Calculated properties

Crystal	Symmetry	System	Method	Result
FeRh4Si2	R-3m	(10-11) slab, film 6.9 angstroms in thickness	GGA-PBEsol	mean distance to the nearest neighbour 2.380 Å; distance between the film's outermost nuclei 5.881 Å; shortest distance between two atoms 2.349 Å
Mg5In	R32	(10-10) slab, film 9.5 angstroms in thickness	r²SCAN	mean distance to the nearest neighbour 3.081 Å; distance between the film's outermost nuclei 7.935 Å; shortest distance between two atoms 3.018 Å
La3BiSe2	P-3m1	(10-10) slab, film 3.8 angstroms in thickness	r²SCAN	mean distance to the nearest neighbour 2.924 Å; distance between the film's outermost nuclei 3.289 Å; shortest distance between two atoms 2.850 Å
Hf2ZrMo3N6	P-62m	(10-10) slab, film 4.4 angstroms in thickness	r²SCAN	mean distance to the nearest neighbour 2.094 Å; distance between the film's outermost nuclei 2.966 Å; shortest distance between two atoms 2.026 Å
TaSiTe	P4/nmm	sheet, 2 layers	r2SCAN+D3(BJ)	mean distance to the nearest neighbour 2.662 Å; height between the outermost atoms 16.91 Å; mean spacing of the layers 10.10 Å
Ti2In	P63/mmc	(11-20) surface, 9.4 Å film	r²SCAN	mean distance to the nearest neighbour 2.782 Å; distance between the film's outermost nuclei 7.566 Å; shortest distance between two atoms 2.721 Å
Sb2SSeTe	Cm	two-dimensional (2D) nanosheet, thickness of 2 layers	HSE06+D3	mean distance to the nearest neighbour 2.756 Å; height between the outermost atoms 17.27 Å; mean spacing of the layers 10.02 Å
MgAg2GeTe4	I-42m	(100) slab, film 12.7 angstroms in thickness	HSE	mean distance to the nearest neighbour 2.639 Å; distance between the film's outermost nuclei 12.84 Å; shortest distance between two atoms 2.518 Å
Y2Co3Ge	P63/mmc	(10-10) surface, 9.0 Å film	r²SCAN	mean distance to the nearest neighbour 2.512 Å; distance between the film's outermost nuclei 8.005 Å; shortest distance between two atoms 2.269 Å
In2AlAs3	P-3m1	(10-10) slab, film 6.8 angstroms in thickness	GGA-PBEsol	mean distance to the nearest neighbour 2.635 Å; distance between the film's outermost nuclei 7.076 Å; shortest distance between two atoms 2.520 Å
ScInO	R-3m	(10-11) slab, film 11.8 angstroms in thickness	r²SCAN	mean distance to the nearest neighbour 2.307 Å; distance between the film's outermost nuclei 10.36 Å; shortest distance between two atoms 2.019 Å
NbAu2	Cmcm	(001) slab, film 12.0 angstroms in thickness	r²SCAN	mean distance to the nearest neighbour 2.790 Å; distance between the film's outermost nuclei 9.827 Å; shortest distance between two atoms 2.690 Å
Hf2Pd3Ag	P4mm	(110) slab, film 7.3 angstroms in thickness	r²SCAN	mean distance to the nearest neighbour 2.711 Å; distance between the film's outermost nuclei 4.957 Å; shortest distance between two atoms 2.661 Å
RhCu3Ga3	P6_3/m	(0001) slab, film 10.3 angstroms in thickness	r²SCAN	mean distance to the nearest neighbour 2.540 Å; distance between the film's outermost nuclei 8.703 Å; shortest distance between two atoms 2.502 Å
α-FeSi2	-	(110) slab, film 11.4 angstroms in thickness	r²SCAN	mean distance to the nearest neighbour 2.282 Å; distance between the film's outermost nuclei 9.748 Å; shortest distance between two atoms 2.234 Å
NbVC	Pnma	(010) surface, 8.9 Å film	r²SCAN	mean distance to the nearest neighbour 2.039 Å; distance between the film's outermost nuclei 7.442 Å; shortest distance between two atoms 1.965 Å